DFT results

Within DFT-LDA, Fe2LiIO6 (space group R3, no. 146) is found to have a net magnetic moment μ of 0.00 μB per atom. Within HSE, Rh2LiGe (space group Fm-3m, no. 225) is found to have a cell volume per atom of 12.4 Å^3/atom. TaHfVO6 (space group P42nm, no. 102) was studied in r²SCAN, where its net magnetic moment μ equals 0.22 μB per atom. Within RPA@r2SCAN, C15b Ni4MgCa is found to have an E_form of -0.16 eV/atom.